Task: estimate the DFT (r2SCAN) result for ZrNbW4Cr2N4 (space group I4mm) (+2.4% uniaxial strain along [001]).
Answer: mean ε_trans -0.514 %

Q: What does rev-vdW-DF2 give for Mn2CoS2O4 (space group Cm) (+1.6% uniaxial strain along [010], other dimensions held)?
A: The calculated electronic band gap is 0.00 eV.